Calculated properties

monoclinic ZrO2 (P21/c), Ca on Zr's site next to interstitial H, charge 0, spin 1/2, about C1 symmetry, nucleus: Zr with 7 O at 2.09 to 2.17 Å, 2.09 Å from the atom with the most spin by PBEsol on HSE06 geometries (remark: this charge is never the stable one; the isotropic part is numerically unsure by about 3 MHz; the isotropic part lacks core polarization) => ⁹¹Zr Fermi contact term A$_{iso}$ 11.1 MHz
ordered Hf$_{0.5}$Zr$_{0.5}$O$_{2}$ (#7), scandium substitutional on hafnium neighboring a hydrogen interstitial defect, polar orthorhombic phase, Hf and Zr in alternate (001) planes, charge -1, spin 1/2, about C1 symmetry, nucleus: Zr with 7 O at 2.04 to 2.29 Å, 3.55 Å from the atom with the most spin by r²SCAN on HSE06 geometries (remark: hardly checked against measurements for such a metal; this charge is never the stable one; much of the isotropic part may be the PAW potential's error; the isotropic part is numerically unsure by about 3 MHz; the orbital term is left out, and may be large; the isotropic part lacks core polarization; in a test radical the isotropic part was over 25% off the all-electron value) => ⁹¹Zr Fermi contact term A$_{iso}$ -8.94 MHz